Simulation summary

BiTeO4 (Cc, monoclinic); r2SCAN meta-GGA; largest longitudinal piezoelectric stress constant 3.65 C/m2; maximum d_33 over all directions 39.0 pC/N; maximum shear piezoelectric coefficient d 91.7 pC/N; abs(d_h) 4.3 pC/N; maximum longitudinal piezoelectric voltage coefficient 84.5 mV m/N; maximum thickness-mode electromechanical coupling coefficient k_t² 17.4 %
Sr2YAlTe5 (Cmc21, orthorhombic); r²SCAN+rVV10 and r²SCAN; largest longitudinal piezoelectric stress constant 0.10 C/m2; maximum d_33 over all directions 5.3 pC/N; maximum shear piezoelectric coefficient d 9.8 pC/N; abs(d_h) 3.3 pC/N; maximum longitudinal piezoelectric voltage coefficient 40.3 mV m/N; maximum thickness-mode electromechanical coupling coefficient k_t² 0.1 %